* BiO8V2Y (I-4m2, no. 119): OFR2 volume 13.7 Å³/atom
* α-Sn: revTPSS density of states within about 0.4 eV of the Fermi level 0.079 states/eV per atom
* Ge4S2Se5Te (P3m1, no. 156): rVV10 calculated band gap 0.00 eV
* NiP4Ru4Zn3 (P-43m, no. 215): PBEsol volume 13.7 Å³/atom
* Cl4K2NaRb (P2/m, no. 10): PET-MAD-S 1.6 (machine-learned potential) lowest optical phonon at the zone centre (negative if imaginary) 56.45 cm⁻¹
* PdSrTe (P-6m2, no. 187): PET-MAD-S 1.6 (machine-learned potential) bulk modulus 61 GPa
* Cs2Rb3AgO2Te (Pmm2): GAM (remark: doubtful) hole mass (harmonic mean over directions) 1.992 m_e
* Pd2Ni2GeSi (P4mm): HSE06 density of states within about 0.2 eV of the Fermi level 0.123 states/eV per atom